Simulation summary

Compound, Space group, System, Functional, Remark, Result
a-InGaZnO4 functionalized with OH at 6.9 groups/nm², -, "C atom (in C6H16HfN2; bonded to 3 H and N; one of 2 alike) of the adsorbed product of the step O-H* + O-Hf(NEtMe)3* → (O)2Hf(NEtMe)2* + HNEtMe (earlier: Hf(NEtMe)4 binds at O-H and loses NEtMe as HNEtMe), surface concentration Γ = 0.86 nm⁻²", PBEsol ΔSCF on r2SCAN+rVV10 geometries, "not checked against measurements; one small patch, and a learned potential made the glass; the surface is metastable, as it has a lower form; the product may have lower forms", "carbon 1s core-electron binding-energy shift relative to C bonded to 3 H and N in gaseous Hf(NEtMe)4, averaged over 4 such atoms -0.03 eV"
"ZrO2(-111) (monoclinic, hydroxylated, bridging OH at 4.5 nm⁻²)", -, "C atom (bonded to 3 H and N; C-N 1.45 Å) of intact adsorbed Zr(NEtMe)4, surface concentration Γ = 0.75 nm⁻²", HSE06 ΔSCF on r2SCAN+rVV10 geometries, not checked against measurements; a bond of the surface opens, "C 1s core-level shift (CLS) vs. gas-phase Zr(NEtMe)4 C bonded to 3 H and N, mean of 4 alike atoms -0.36 eV"
"TiN(111) covered by 2/3 ML O + 1/3 ML OH, both on the N sites that continue the bulk lattice", -, "C atom (in C6H19N2Si, which has no bond to the surface; bonded to 3 H and N; C-N 1.49 Å; one of 3 alike) of reacted SiMe2(NMe2)2 (turned into C6H19N2Si (with H from the slab, with no bond to the surface)), surface concentration Γ = 1.08 nm⁻²", RPBE ΔSCF on r2SCAN+rVV10 geometries, "not checked against measurements; an idealized termination; other products may be lower; the hole is probably overscreened in this small cell; a charge-transfer final state, so the main line may lie higher", work-function-corrected C 1s BE shift (adsorbate-free surface Φ added) relative to C bonded to 3 H and N in gas-phase Me2Si(NMe2)2 -0.21 eV
0.25 ML O(fcc)/Ir(111)-(2×2), -, "C atom (bonded to O and Co, and to Ir of the surface; one of 2 alike) of intact adsorbed dicobalt hexacarbonyl tert-butylacetylene, surface concentration Γ = 0.98 nm⁻²", r2SCAN ΔSCF on r2SCAN+rVV10 geometries, "not checked against measurements; at best metastable, as a reacted form is lower", "core-level C 1s binding-energy shift (relative to C bonded to O and Co in gaseous CCTBA, a mean over 6 such atoms, after adding the adsorbate-free surface's work function) -1.83 eV; initial-state part of the C 1s shift (relative to C bonded to O and Co in gaseous CCTBA, a mean over 6 such atoms, after adding the adsorbate-free surface's work function) 0.87 eV; final-state (screening) part of the C 1s shift (relative to C bonded to O and Co in gaseous CCTBA, a mean over 6 such atoms, after adding the adsorbate-free surface's work function) -2.70 eV"
bare Mo(110), -, "C atom (bonded to H and 2 C, and to 2 Mo of the surface; C-C 1.52 Å, C-surface Mo 2.36 to 2.41 Å) of intact adsorbed CoCp2, coverage 0.89 per nm²", PBEsol ΔSCF on r2SCAN+rVV10 geometries, "not checked against measurements; partly dissociated, with a bond stretched by over 18%", C 1s BE shift from C with 4 bonded H neighbors in CH4 vapor (WF of the adsorbate-free surface added) -1.51 eV
α-cristobalite SiO2(101) with 4.9 single silanols per nm², -, "C atom (bonded to 3 H and Ga; one of 2 alike) of intact adsorbed GaMe2Cl, coverage 0.61 per nm²", r2SCAN ΔSCF on r2SCAN+rVV10 geometries, not checked against measurements, core-level C 1s binding-energy shift (relative to C bonded to 3 H and Ga in gaseous GaMe2Cl) -0.90 eV; initial-state part of the C 1s shift (relative to C bonded to 3 H and Ga in gaseous GaMe2Cl) -0.31 eV; final-state (screening) part of the C 1s shift (relative to C bonded to 3 H and Ga in gaseous GaMe2Cl) -0.59 eV
"hydroxylated α-Al2O3(0001), with 15.3 bridging OH per nm²", -, "C atom (in a molecule with no bond to the surface; bonded to O and Ru; one of 3 alike) of intact adsorbed tricarbonyl(1,3-cyclohexadiene)ruthenium, coverage 0.73 per nm²", PBEsol ΔSCF on r2SCAN+rVV10 geometries, "not checked against measurements; less sure, as electrons probably drifted into a level that the hole pulls down", core-level C 1s binding-energy shift (relative to C bonded to O and Ru in gaseous Ru(chd)(CO)3) -0.94 eV
clean GaAs(110) surface, -, "C atom (bonded to 2 F and C, and to Ga of the surface) of intact adsorbed hexafluorobutadiene, surface concentration Γ = 0.74 nm⁻²", PBEsol ΔSCF on r2SCAN+rVV10 geometries, not checked against measurements, C 1s binding energy minus that of C bonded to 2 F and C in gaseous C4F6 -2.92 eV
nitrided SiO2 film on the polar 4H-SiC surfaces, -, C atom (bonded to 4 Si at 1.88 to 1.91 Å; 2.8 Å from the defect's centre; 1.3 Å into the 4H-SiC from the interface at the Si face (0001) of 4H-SiC) at interstitial H (charge 0; spin moment 1 μB; 1.5 Å into the amorphous SiO2 from the interface at the Si face (0001) of 4H-SiC) in a stack, PBEsol ΔSCF on HSE06 geometries, atoms' shifts narrowly missed their lab check; one small model of the interface; the mean of any spin-split line; includes a wider rearrangement of the stack; atoms move off their sites, C 1s BE shift vs. the same atom without the defect 1.38 eV
clean Cu(111) surface, -, "C atom (in C6H18N3Sn; bonded to 3 H and N; one of 6 alike) of reacted Sn(NMe2)4 (split into C6H18N3Sn (on Cu) and C2H6N (on Cu)), surface concentration Γ = 0.67 nm⁻²", r2SCAN ΔSCF on r2SCAN+rVV10 geometries, not checked against measurements; other products may be lower, "work-function-corrected C 1s binding energy shift (adsorbate-free surface Φ added) from C bonded to 3 H and N in tetrakis(dimethylamido)tin(IV) vapour -1.16 eV; initial-state ΔBE of C 1s (reference: C bonded to 3 H and N in Sn(NMe2)4 vapor, work function of the adsorbate-free surface added) 0.80 eV; final-state (screening) part of the C 1s shift (relative to C bonded to 3 H and N in gaseous Sn(NMe2)4, after adding the adsorbate-free surface's work function) -1.96 eV"
4H-SiC, P6_3mc, "Be at the C position (Be_{C}), 4H polytype, charge +2, on the C site with 4 Si at 1.89 Å, atom: C with 1 Be at 1.84 Å and 4 Si at 1.89 to 1.93 Å, 1.8 Å from the defect", PBEsol ΔSCF on r2SCAN geometries, such values missed their lab check, C 1s core-level shift relative to the same site in the perfect crystal 1.33 eV; C 1s core-level binding energy shift relative to the average over C sites in the perfect crystal 1.30 eV
clean (100) surface of germanium with p(2×2) ordering of buckled dimers, -, "C atom (in C9H24HfN3; bonded to 3 H and N; one of 3 alike) of the adsorbed product of the step Hf(NEtMe)4 → Hf(NEtMe)3* + NEtMe*, surface concentration Γ = 0.78 nm⁻²", r2SCAN ΔSCF on r2SCAN+rVV10 geometries, not checked against measurements; the product may have lower forms, "carbon 1s core-electron binding-energy shift relative to C bonded to 3 H and N in gaseous Hf(NEtMe)4, averaged over 4 such atoms -0.23 eV; ground-state (initial-state) contribution to the C 1s binding-energy shift relative to C bonded to 3 H and N in gaseous Hf(NEtMe)4, averaged over 4 such atoms 1.45 eV; final-state relaxation contribution to the C 1s BE shift with respect to C bonded to 3 H and N in the gas-phase tetrakis(ethylmethylamido)hafnium molecule, averaged over 4 such atoms -1.68 eV"
adsorbate-free β-Ga2O3(010), -, "C atom (bonded to 3 H and C; one of 2 alike) of intact adsorbed iPrOH, surface concentration Γ = 0.73 nm⁻²", r2SCAN ΔSCF on r2SCAN+rVV10 geometries, "not checked against measurements; the surface is metastable, as it has a lower form", "C 1s core-level shift (CLS) relative to C bonded to 3 H and C in gas-phase iPrOH, averaged over 2 such atoms 0.10 eV; initial-state part of the C 1s shift (relative to C bonded to 3 H and C in gaseous iPrOH, a mean over 2 such atoms) 1.13 eV; final-state (screening) part of the C 1s shift (relative to C bonded to 3 H and C in gaseous iPrOH, a mean over 2 such atoms) -1.03 eV"
"(100) surface of Si0.5Ge0.5 with each dimer capped by OH at silicon and H at germanium, the groups alternating sides along the row", -, "C atom (in C4F6; bonded to 2 F and C, and to Si of the surface) of reacted hexafluorobutadiene (inserted into a surface Ge-Si bond), surface concentration Γ = 0.82 nm⁻²", HSE06 ΔSCF on r2SCAN+rVV10 geometries, not checked against measurements; one random arrangement of the alloy; other products may be lower, C 1s binding energy minus that of C bonded to 2 F and C in gaseous C4F6 -2.94 eV
"TiO2(101) (anatase, clean surface)", -, "C atom (bonded to 3 F and C) of intact adsorbed CF3COOH, surface concentration Γ = 0.86 nm⁻²", PBEsol ΔSCF on r2SCAN+rVV10 geometries, not checked against measurements, C 1s binding energy minus that of C bonded to 3 F and C in gaseous CF3COOH -1.14 eV
β-Si3N4(0001) termination carrying 6.0 NH2 + 6.0 NH per nm², -, "C atom (in a molecule with no bond to the surface; bonded to 3 H and C; one of 9 alike) of intact adsorbed Ta(NtBu)(NEt2)3, surface concentration Γ = 0.67 nm⁻²", HSE06 ΔSCF on r2SCAN+rVV10 geometries, not checked against measurements, "core-level C 1s binding-energy shift (relative to C bonded to 3 H and C in gaseous Ta(NtBu)(NEt2)3, a mean over 9 such atoms) -0.79 eV"
"bare θ-TaN(0001), ending in Ta", -, "C atom (in C2H6Si; bonded to 3 H and Si, and to Ta of the surface) of reacted SiMe3Cl (split into C2H6Si (on Ta), CH3 (on Ta) and Cl (on Ta)), coverage 1.12 per nm²", RPBE ΔSCF on r2SCAN+rVV10 geometries, "not checked against measurements; the surface is metastable, as it has a lower form; other products may be lower", work-function-corrected C 1s BE shift (adsorbate-free surface Φ added) relative to C bonded to 3 H and Si in gas-phase TMSCl -1.32 eV
clean Rh(111) surface, -, "C atom (in C2H5; bonded to 3 H and C; one of 2 alike) of the adsorbed product of the step ZnEt* → Zn* + Et* (earlier: ZnEt2 dissociates at its bond to Et), surface concentration Γ = 1.01 nm⁻²", PBEsol ΔSCF on r2SCAN+rVV10 geometries, not checked against measurements; the product may have lower forms, "C 1s CLS (reference: C bonded to 3 H and C in gas-phase Et2Zn, work function φ of the adsorbate-free surface added) -1.31 eV"
pristine (010) facet of Pnma NiSi (smallest lattice constant b), -, "C atom (bonded to H, 2 C and Mg; one of 5 alike) of adsorbed MgCp2 (with a ligand detached from its metal), surface concentration Γ = 0.89 nm⁻²", r2SCAN ΔSCF on r2SCAN+rVV10 geometries, "not checked against measurements; the thin slab distorts; the surface is metastable, as it has a lower form; partly dissociated, with a bond stretched by over 18%; at best metastable, as a reacted form is lower; a charge-transfer final state, so the main line may lie higher", "core-level C 1s binding-energy shift (relative to C bonded to H, 2 C and Mg in gaseous MgCp2, after adding the adsorbate-free surface's work function) -0.89 eV; final-state (screening) part of the C 1s shift (relative to C bonded to H, 2 C and Mg in gaseous MgCp2, after adding the adsorbate-free surface's work function) -1.59 eV"
bare Ta(110), -, "C atom (in C6H18N3Ti; bonded to 3 H and N; C-N 1.47 Å; one of 5 alike) of the adsorbed product of the step Ti(NMe2)4 → Ti(NMe2)3* + NMe2*, coverage 0.81 per nm²", r2SCAN ΔSCF on r2SCAN+rVV10 geometries, not checked against measurements; the product may have lower forms, "core-level C 1s binding-energy shift (relative to C bonded to 3 H and N in gaseous Ti(NMe2)4, a mean over 8 such atoms, after adding the adsorbate-free surface's work function) -0.29 eV; initial-state part of the C 1s shift (relative to C bonded to 3 H and N in gaseous Ti(NMe2)4, a mean over 8 such atoms, after adding the adsorbate-free surface's work function) 1.94 eV; final-state (screening) part of the C 1s shift (relative to C bonded to 3 H and N in gaseous Ti(NMe2)4, a mean over 8 such atoms, after adding the adsorbate-free surface's work function) -2.23 eV"
AlN(0001) with a 3:4 ratio of adsorbed F to top-layer Al, -, "C atom (bonded to 3 H and Al, and to Al of the surface; one of 2 alike) of intact adsorbed AlMe3, surface concentration Γ = 1.00 nm⁻²", r2SCAN ΔSCF on r2SCAN+rVV10 geometries, not checked against measurements; the slab has an unscreened polarization field; a bond of the surface opens, C 1s CLS (reference: C bonded to 3 H and Al in TMAl gas) 0.62 eV; initial-state C 1s binding-energy shift vs. C bound to 3 H and Al in gas-phase trimethylaluminum 2.04 eV; final-state (screening) contribution to the C 1s core-level shift relative to C bonded to 3 H and Al in gaseous AlMe3 -1.42 eV
clean Ti(0001) surface, -, "C atom (in C5H7O; bonded to H and 2 C, and to Ti of the surface) of reacted acetylacetone (enol) (split into C5H7O (on Ti), O (on Ti) and H (on Ti)), surface concentration Γ = 0.84 nm⁻²", r2SCAN ΔSCF on r2SCAN+rVV10 geometries, not checked against measurements; other products may be lower, "core-level C 1s binding-energy shift (relative to C bonded to H and 2 C in gaseous Hacac, after adding the adsorbate-free surface's work function) -1.66 eV; initial-state part of the C 1s shift (relative to C bonded to H and 2 C in gaseous Hacac, after adding the adsorbate-free surface's work function) 1.48 eV; final-state (screening) part of the C 1s shift (relative to C bonded to H and 2 C in gaseous Hacac, after adding the adsorbate-free surface's work function) -3.14 eV"
H–Si(100)(2×1) with one Si–H bond per dimer atom, -, "C atom (in C5H5; bonded to H and 2 C, and to Si of the surface) of the adsorbed product of the step Si-H* + CoCp2 → Si-C5H5* + CoH(C5H5), surface concentration Γ = 0.85 nm⁻²", HSE06 ΔSCF on r2SCAN+rVV10 geometries, not checked against measurements; the product may have lower forms, C 1s core-level shift with respect to C bound to 4 H atoms in gaseous CH4 -1.76 eV
bare RuAl(110), -, "C atom (in C5H16NSi2; bonded to 3 H and Si; one of 5 alike) of reacted SiMe3(NHSiMe3) (split into C5H16NSi2 (on Ru) and CH3 (on Ru)), coverage 1.00 per nm²", PBEsol ΔSCF on r2SCAN+rVV10 geometries, not checked against measurements; other products may be lower, "core-level C 1s binding-energy shift (relative to C bonded to 3 H and Si in gaseous SiMe3(NHSiMe3), after adding the adsorbate-free surface's work function) -0.73 eV"